Computed values

dissociative attachment process e + MoCl6 → Cl + MoCl5⁻ in the gas phase by CCSD(T)//ωB97X-D3(BJ) (remark: not checked against measurements; a large triples correction) => 0 K thermochemical limit for the reaction -2.92 eV
t-phase ZrO2 (space group P42/nmc) with 12.5 cation% La and 6.25 cation% Mo, 0 GPa, Zr26La4Mo2O64 quasirandom supercell, single configuration by r2SCAN+rVV10 (remark: the tetragonal cell is distorted, and is tetragonal only on average) => mean Born effective charge on La atoms 4.29 e, mean Born effective charge on Zr atoms 5.46 e, mean Born effective charge on Mo atoms 6.17 e, mean Born effective charge on O atoms -2.68 e
amorphous HfO2 with a surface fluorine density of 6.7 nm⁻², O atom (bonded to H and O, and to Hf of the surface; donating an H bond to F; one of 2 alike) of intact adsorbed H2O2, adsorption density 0.84 nm⁻² by r2SCAN+rVV10 (remark: one small patch, and a learned potential made the glass; the surface is metastable, as it has a lower form; a bond of the surface opens) => interatomic distance between bonded O and H atoms 1.00 Å, bonded O–O distance 1.45 Å, O–Hf bond length to the surface 2.45 Å, H···F distance as donor D in D–H···F 1.64 Å, z − z(top heavy atom of the adsorbate-free surface) -1.3 Å
wurtzite AlN in P63mc, Sc on Al's site next to Y on Al's site, charge -1, spin 1/2, about C1 symmetry, nucleus: Al with 4 N at 1.85 to 1.90 Å, 5.4 Å from the atom with the most spin by HSE06 (remark: rough, as it's sensitive to the k-mesh; the isotropic part lacks core polarization) => isotropic component of the aluminum-27 hyperfine interaction 16.2 MHz, axial part b of the aluminum-27 hyperfine interaction (A∥ = A_iso + 2b) 0.60 MHz
aqueous conversion of [RuO(SO4)(H2O)4] (octahedral, triplet, ligand bound by 1 sulfuryl O) to [Ru(SO4)(OH)2(H2O)3] (octahedral, singlet, ligand bound by 1 sulfuryl O), balanced by liquid water; ligand, in any protonation state: sulfate by ωB97M-V/SMD//B3LYP-D4 with no outer waters (remark: not checked against measurements) => standard ΔG at 25 °C 22.1 kJ mol⁻¹
ordered Hf0.5Zr0.5O2 in Pc, No. 7, Ta at the Hf position complexed with the H interstitial, μ_tot(q = -2) = 0 μB, μ_tot(q = -3) = 1 μB by r2SCAN (remark: from an extrapolated curve; such barriers missed their lab check, and real ones can be far lower) => Marcus activation energy for electron capture by the defect in charge state -2 0.11 eV
the reaction IrCp(CO)2* → Ir(cyclo[CCHCHCHCH])(CO)2* + H* on Ir(111) precovered with 3.7 NH per nm², 1.61 nm² cell by harmonic transition-state theory on r2SCAN+rVV10//rev-vdW-DF2 (remark: the same calculation in rev-vdW-DF2 missed its lab check on clean surfaces' barriers; the layer has a lower arrangement that the search missed; the layer rearranges into a higher form than its reference, and a lower one may exist; the search may have missed a lower arrangement of the layer; may be too fast, as any rise to the separated fragments isn't counted) => log10 of the reactive sticking probability at 300 °C, assuming no blocking by the layer 0.0
amorphous In-Zn-O with In:Zn = 1:2, Zn atom (bonded to 4 O; 2.89 Å from the defect) at an O vacancy holding one H (charge +1; as H on metal; the missing O was bonded to 3 Zn; nearest metals Zn at 1.7 Å, Zn at 1.8 Å, Zn at 2.7 Å, Zn at 2.9 Å and Zn at 3.2 Å) by LAK on r2SCAN geometries (remark: such values missed their lab check; a learned potential made the glass; the sign means little, as η is near 1) => electric quadrupole interaction constant C_Q(⁶⁷Zn) -22.8 MHz
non-polar orthorhombic (Pbcn) HfO2 with S on 3.12% of the anion sites, no external stress, supercell composition Hf32O62S2 by LDA (remark: not checked against measurements) => pseudocubic short-axis length 4.932 Å, pseudocubic lattice parameter b_pc, with a_pc ≤ b_pc ≤ c_pc 5.165 Å, long-axis lattice parameter of the pseudocubic cell 5.637 Å
polar o-phase HfO2 (Pca2_1) doped with La on 6.25% of cation sites, with 1.56% of the O sites vacant for charge compensation and a further 3.12% vacant uncompensated, zero stress, single Hf30La2O61 SQS, homogeneous polarization switching via Pbcm, O ions crossing the cation planes by r2SCAN (remark: not checked against measurements; an electronic state is unsure) => energy offset of the reversed-polarization state from the starting state, without dopant migration 7.7 meV per formula unit, P_s along c (ΔP/2) 71.8 μC/cm²
H_i defect in amorphous In-Ga-Sn oxide, cation ratio In:Ga:Sn = 4:1:1, averaged over sites by HISS (remark: a learned potential made the glass; not checked against measurements; some of its traps are shallow in r2SCAN, and may ionise in a larger cell) => E_c − ε(1+/1−) -0.76 eV, (+1/-1) charge transition level below the conduction band minimum, after any downhill hop in each charge state -0.73 eV
rhombohedral Bi2Se3 in R-3m, No. 166, B at the Bi position by r2SCAN+rVV10 => Bader charge of the B atom in charge state 0 0.91 e
fully Cl-covered Si(111) (one terminal Cl per top Si), surface Si atom (bonded to 3 Si, and to O of the adsorbate; 3.0 Å below the adsorbate-free surface's top heavy atom; one of 2 alike) beside reacted RuO4 (split into ClO2Ru (with Cl from the slab, on Si) and 2 × O (on Si)), adsorption density 0.87 nm⁻² by r2SCAN ΔSCF on r2SCAN+rVV10 geometries (remark: its lab check passed, but had no case like this; other products may be lower) => E_B(Si 2p3/2) (adsorbate-free surface E_vac = 0, calibrated to one experimental line) 105.55 eV, Si 2p3/2 CLS relative to the substrate component 0.49 eV, ΔBE_initial(Si 2p3/2) vs. substrate peak 0.13 eV, Si 2p3/2 final-state shift vs. the substrate line 0.36 eV
O interstitial near the amorphous Al2O3/amorphous InGa3Zn2O8 interface, inside the amorphous Al2O3 film, 3.6 Å off interface 1, +1 state bonded to 1 aluminum and 1 oxygen, -2 state bonded to 4 aluminum by HSE06 (remark: one site in one model; this method missed its lab check; includes rebonding) => vertical charge transition level above the VBM of amorphous InGa3Zn2O8 (charge +1 → 0) 3.14 eV, Franck-Condon shift in the final state of the +1 → 0 charge transition 2.15 eV, configuration-coordinate difference ΔQ between the +1 and 0 charge states 8.4 amu^½ Å
Re4 cluster on Pt(111), lowest-energy 2D structure, lying flat by r2SCAN+rVV10 => minimum intra-cluster Re-Re bond length 2.34 Å, distance to the nearest surface Pt atom 2.50 Å, total Bader charge of the cluster 1.59 e, cluster net spin magnetic moment from Hirshfeld analysis 2.2 Bohr magnetons, adhesion energy relative to the free cluster frozen in its supported geometry (positive = bound) 14.05 eV
alpha-CaF2, Cr diffusing interstitially, path: the lowest for long-range travel, charge +1 by r2SCAN (remark: depends on the cell's size; not checked against measurements) => E_mig 1.58 eV, migration volume ΔV_m = ∂E_m/∂P 12.9 Å3
hydroxylated α-cristobalite SiO2(101) (single silanols, 4.9 OH/nm²), band of the O-H stretch of weakly hydrogen-bonded OH bonded to Hf and Si (one mode per cell) at the reacting site after the step O-HfBr3* + NH3 → O-HfBr2(NH2)* + HBr (earlier: HfBr4 binds at O-H and loses Br as HBr), slab model with a cell area of 1.6 nm² by rev-vdW-DF2 (remark: such values missed their lab check in r2SCAN+rVV10; the product may have lower forms) => harmonic wavenumber 3539 1/cm
AlTi2C in P63/mmc, No. 194, Cl diffusing interstitially, direction of maximum diffusivity, lying in (001), in 1 bar HCl + 1 bar H2, extrapolated from the dilute limit ignoring compound formation by RPBE + harmonic transition-state theory on rescaled r2SCAN geometries and vibrations (remark: not checked against measurements; one saddle of the network is mostly a move of host atoms, with an assumed prefactor; a lower path may have been missed) => log10 permeability in atoms/(m·s) at 100 °C -24.8, log10 permeability in atoms/(m·s) at 400 °C -5.9, log10 permeability in atoms/(m·s) at 800 °C 3.0
diffusion of the pair of substitutional Cl and a vacancy on Al sites along the Σ5 (310)[001] symmetric tilt grain boundary in L12 Al3Sc by r2SCAN (remark: not checked against measurements) => segregation energy relative to the same defect in bulk Al3Sc (negative = favourable) -2.47 eV
amorphous oxide with a metal composition of In:Ga:Zn = 1:4:1, O atom (bonded to 3 Ga and 1 Zn; 2.95 Å from the defect) at an O vacancy (charge 0; the missing O was bonded to 1 In, 2 Ga and 1 Zn; nearest metals Ga at 1.5 Å, Zn at 1.8 Å, In at 2.3 Å, Ga at 2.8 Å and Zn at 3.1 Å) by HSE06 on r2SCAN geometries (remark: such values missed their lab check; a learned potential made the glass) => nuclear quadrupole coupling constant C_Q of ¹⁷O -3.62 MHz
CHCCHCCHC adsorbed on Rh(100) by optB88-vdW//rev-vdW-DF2 (remark: the same calculation in rev-vdW-DF2 missed its lab check) => energy of formation from CH4(g) and H2(g) 5.79 eV
2H-WSe2 in P63/mmc, N on Se's site next to P on Se's site, 2H polytype, at the measured lattice, charge 0, C1 symmetry, local vibrational mode: the 2nd highest of 7 by PBEsol => harmonic wavenumber 585 1/cm
gas-phase abstraction Ru(CH2CHCH2)2(cod) + CH3 → Ru(cyclo[CH2CH2CHCHCH2CHCHCH])(CH2CHCH2)2 + CH4, cod: 1,5-cyclooctadiene by ωB97M-V//ωB97X-D3(BJ) (remark: this method missed its lab check on transition metals' reaction enthalpies) => ΔH of reaction at 298 K -30.8 kJ mol⁻¹, ΔG of reaction at 100 °C and 1 bar -37.3 kJ mol⁻¹, ΔG of reaction at 200 °C and 1 bar -38.7 kJ mol⁻¹, ΔG of reaction at 300 °C and 1 bar -40.1 kJ mol⁻¹, ΔG of reaction at 400 °C and 1 bar -41.5 kJ mol⁻¹
elementary step CHC* + * → C2* + H* on NiAl(100) with Al termination by optB88-vdW//rev-vdW-DF2 (remark: the same calculation in rev-vdW-DF2 missed its lab check) => barrier height from the adsorbed reactant to the transition state 1.17 eV